With LDA+SOC, we obtain for a nanosheet of Mo4Se7S in R3m (1L) (remark: doubtful) a valence band maximum below the vacuum level of 5.48 eV.
With LDA, we obtain for a neutral S vacancy (6-fold site) in a sheet of Sb2STe2 (40-atom cell) (remark: doubtful: the cells may differ in a second way, such as a distortion that only some of them made, so their differences needn't come from the stated change) a valence band maximum below the vacuum level of 5.44 eV.